- Si₀.₅Ge₀.₅(100)(2×1) surface with one chlorine atom bonded to each end of every dimer, surface Cl atom (bonded to Si; 0.1 Å below the surface's top heavy atom; one of 4 alike): r2SCAN+rVV10 (remark: one random arrangement of the alloy) Cl-Si bond distance 2.05 Å
- bare, unpassivated NiSi(010) (space group No. 62, Pnma setting, b shortest), Cl atom (bonded to Si, and to Ni of the surface) of intact adsorbed Si2Cl6, areal coverage of 0.89 per square nanometer: r2SCAN+rVV10 (remark: the thin slab distorts; the surface is metastable, as it has a lower form; at best metastable, as a reacted form is lower) Cl-Si bond distance 2.07 Å, Cl–Ni bond length to the surface 2.56 Å, perpendicular height above the outermost heavy atom of the adsorbate-free substrate 2.6 Å
- dimerized Si(100) (2×1) with a monolayer of F, one on each dimer atom, Cl atom (bonded to Si of the surface; one of 2 alike) of reacted Cl2 (split into 2 × Cl (on Si)), areal coverage of 0.85 per square nanometer: r2SCAN+rVV10 (remark: other products may be lower) Cl–Si bond length to the surface 2.03 Å, perpendicular height above the outermost heavy atom of the adsorbate-free substrate 0.7 Å
- amorphous SiO2 with 4.1 OH per nm², Cl atom (in ClHSi; bonded to Si) of the adsorbed product of the step O-H* + O-SiHCl2* → (O)2SiHCl* + HCl (earlier: SiHCl3 binds at O-H and loses Cl as HCl), coverage 0.69 per nm²: r2SCAN+rVV10 (remark: one small patch, and a learned potential made the glass; the surface is metastable, as it has a lower form; the product may have lower forms) Cl-Si bond distance 2.02 Å, perpendicular height above the outermost heavy atom of the adsorbate-free substrate 2.2 Å
- clean CoSi₂(111) surface with Si–Co–Si trilayer termination, Cl atom (bonded to Si and Co of the surface) of reacted TiCl4 (split into Cl3Ti (on Co and Si) and Cl (on Co and Si)), areal coverage of 0.91 per square nanometer: r2SCAN+rVV10 (remark: other products may be lower) Cl–Si bond length to the surface 2.13 Å, Cl–Co bond length to the surface 2.40 Å, perpendicular height above the outermost heavy atom of the adsorbate-free substrate 1.7 Å
- pristine Ru(0001), Cl atom (in ClSi; bonded to Si) of reacted SiCl2 (split into ClSi (on Ru) and Cl (on Ru)), areal coverage of 0.99 per square nanometer: r2SCAN+rVV10 (remark: other products may be lower) Cl-Si bond distance 2.04 Å, perpendicular height above the outermost heavy atom of the adsorbate-free substrate 3.8 Å
- clean monoclinic ZrO₂(1̄11) slab, Cl atom (in ClH2Si; bonded to Si, and to Zr of the surface) of reacted SiH2Cl2 (split into ClH2Si (on O and Zr) and Cl (on Zr)), areal coverage of 0.75 per square nanometer: r2SCAN+rVV10 (remark: other products may be lower) Cl-Si bond distance 2.13 Å, Cl–Zr bond length to the surface 2.91 Å, perpendicular height above the outermost heavy atom of the adsorbate-free substrate 2.0 Å
- bare W(110), Cl atom (in Cl2HSi; bonded to Si) of reacted SiHCl3 (split into Cl2HSi (on W) and Cl (on W)), coverage 0.88 per nm²: r2SCAN+rVV10 (remark: other products may be lower) Cl-Si bond distance 2.06 Å, perpendicular height above the outermost heavy atom of the adsorbate-free substrate 3.8 Å
- a-Al₂O₃ (7.2 OH/nm²), Cl atom (in a molecule with no bond to the surface; bonded to Si; accepting an H bond from O) of intact adsorbed SiMe3Cl, areal coverage of 0.90 per square nanometer: r2SCAN+rVV10 (remark: one small patch, and a learned potential made the glass; the surface is metastable, as it has a lower form; at best metastable, as a reacted form is lower) Cl-Si bond distance 2.12 Å, d(H···A) of the H-bond accepted from O 2.36 Å, perpendicular height above the outermost heavy atom of the adsorbate-free substrate 0.8 Å
- pristine Mo(110), Cl atom (bonded to Si) of intact adsorbed SiCl4, areal coverage of 0.89 per square nanometer: r2SCAN+rVV10 (remark: at best metastable, as a reacted form is lower) Cl-Si bond distance 2.02 Å, perpendicular height above the outermost heavy atom of the adsorbate-free substrate 5.5 Å